a shorted capacitor of polar (Pca21) Hf0.5Zr0.5O2 (111) between Ru(0001) electrodes, 6 cation planes thick, ordered alloy, at +1% biaxial strain, hcp Ru strained to fit the film, abrupt single-domain model, polarization counted from cubic fluorite, at the interface that the polarization points away from
functional: r²SCAN+rVV10
remark: not checked against measurements
number of contacts per unit area between film Hf and electrode Ru atoms: 15.2 per nm²
minimum d(Hf–Ru) across the interface (film Hf, electrode Ru): 2.98 Å
mean contact distance between the film's hafnium and the electrode's ruthenium atoms: 3.41 Å